Computed values

Ga2SnVO4 (C2/m) by r2SCAN+U+rVV10 -> magnetic moment 0.00 μB/atom
iron dioxide (I-42d) by r²SCAN -> magnetic moment 0.00 μB/atom
GdSc3O6 (Pnma) by r²SCAN (remark: the magnetic order is undecided) -> magnetic moment 0.00 μB/atom
SrCuIn5 (P4mm) by r²SCAN -> magnetic moment 0.00 μB/atom
VSbP (Immm) by r2SCAN+rVV10 -> magnetic moment 0.00 μB/atom
CoCsO2 (I-42d) by r2SCAN+U -> magnetic moment 0.00 μB/atom
AsTe3 (Ia-3d) by r2SCAN+rVV10 -> magnetic moment 0.00 μB/atom
FeBiSr2O6 (P21/m) by r2SCAN+U -> magnetic moment 0.00 μB/atom